Calculated properties

Compound, System, Theory, C–H bond length in the adsorbate [Å], C–O bond length in the adsorbate [Å], O–H bond length in the adsorbate [Å]
CH3OH adsorbed on Mo(110) precovered with 8.9 Cl per nm², 1.12 nm² cell, rev-vdW-DF2, 1.10, 1.43, 0.97